DFT results

formula  space group  method  remark  result
hexagonal SnGe  P6₃/mmc  DFT (PBEsol)  doubtful: it relaxed to a cell whose proportions differ from the given one's by over 8%  formation energy per atom 0.14 eV atom⁻¹
orthorhombic BaPbTi₂O₆  Amm2  DFT (PBEsol)  doubtful  orientationally averaged effective hole mass (harmonic average) 1.222 m_0